Simulation summary

Formula	Symmetry	Method	Result
Hg2Cd3Se4Te	Imm2	AK13	hole conductivity effective mass (directional harmonic mean) 0.312 m_0
GeH₄	#217	LDA	median of the energy distribution of optical transitions 6.906 eV